monoclinic In₈Te₃Se₃S₂ (space group Pm, no. 6) by PBE+D3(BJ) -> electron effective mass m* 0.08 mₑ
Al3PAs2 (space group P3m1), +4.5% shear strain between [11-20] and [0001] by GLLB-SC -> electron effective mass m* 0.35 mₑ
CaCd2As2 (space group P-3m1), -1.5% biaxial strain in the (0001) plane, other dimensions held by PBEsol+D3 -> electron effective mass m* 0.06 mₑ
tetragonal Sr₂ScNbO₆ (strontium scandium niobium oxide) (space group P4/mmm, no. 123) by PBE -> electron effective mass m* 0.43 mₑ